| Crystal | Space group | Theory | Remark | Energy of mixing from Ba2Sr2P2O and Ba2Ca2P2O in the I4/mmm structure [meV/atom] |
|---|---|---|---|---|
| Ba2CaOP2Sr | No. 71 | B3PW91 | doubtful: it includes the strain energy of another functional's geometry | 11.30 |